When a vacuum-separated Hf0.5Zr0.5O2 (001) slab containing 6 cation planes and constructed from the non-centrosymmetric orthorhombic structure (space group Pca2_1) (P along c, Hf and Zr in alternate planes, 1×2 periodicity, 2 OH⁻ on the positive polar surface and 2 H⁺ on the negative polar surface, doping 1 Ba_Hf and 1 V_O per 53 Å², dopant sites in the central layers) is calculated with r2SCAN on r2SCAN+rVV10 geometries (remark: not checked against measurements; includes a rearrangement of a face), the solution energy (taking up rock-salt BaO and giving off monoclinic HfO2) is 0.433 eV per Ba.
We ran one-shot HSE06 on r2SCAN+rVV10 orbitals and geometries on a vacuum-separated HfO2 (100) slab containing 6 cation planes and constructed from the non-centrosymmetric orthorhombic structure (space group Pca2_1) (polar axis along c, 1×2 supercell, clean surfaces, 1 Ba substituting for Hf in the second cation layer, 1 O vacancy, both per 51 Å² supercell) (remark: not checked against measurements; includes a lasting rearrangement of the host) and found that its solution energy (taking up rock-salt BaO and giving off monoclinic HfO2) is 0.853 eV per Ba.